First-principles data

gas-phase protolysis WH2Cp2 + HI → WH2CpI + CpH by ωB97X-D3(BJ) -> distance between the newly bonded W and I atoms in the first product 2.57 angstrom, Mayer bond order between the newly bonded W and I atoms in the first product 1.15, Hirshfeld charge of W in the first product 0.22 e, new H–C bond length in the second product 1.11 angstrom, Mayer bond order of the new H-C bond in the second product 0.92